First-principles data

Q: What does r2SCAN meta-GGA give for Y$_2$CrAlC [P4/mmm]?
A: The mean interband ε″ (800–2500 nm) is 22.

Q: What does r2SCAN meta-GGA give for CaCuGe [P6$_3$/mmc]?
A: The magnetic moment per atom is 0.1 μ_B/atom.

Q: What does r2SCAN meta-GGA give for cubic Laves phase ScNi$_2$?
A: The B$_0$ is 156 GPa.

Q: What does r2SCAN+rVV10 give for La$_2$SnBi$_4$ [I4/mmm]?
A: The Re ε$_r$ at 633 nm wavelength is -3.6 and the absorptive part ε$_2$ of the complex permittivity for 633 nm light is 16.